ωB97M-V/SMD//B3LYP-D4 run on fourth transition state in the aqueous cleavage of the Ti-O bond of Ti(OH)3-OTi(OH)3 (a cluster model of TiO2) by HF2⁻ with NH4⁺, 3 further explicit waters, etchant at 1 mol/L, its parts already together, a path on which the metal first binds the new group; at this point: Ti-O breaks finished: Wiberg bond index of the Ti–O bond to the leaving group = 0.07, IAO-derived charge of the titanium center = 1.57 e, IAO charge on the leaving O = -0.83 e
ωB97M-V/SMD//B3LYP-D4 run on TiO2 model cluster Ti(OH)3-OTi(OH)3 at the second transition state of its titanium–oxygen bond scission by H3PO4 in aqueous medium, 4 further explicit waters, etchant at 1 mol/L, a path on which the metal first binds the new group; at this point: Ti-O breaks finished: Wiberg bond index of the Ti–O bond to the leaving group = 0.18, IAO-derived charge of the titanium center = 1.49 e, IAO charge on the leaving O = -0.66 e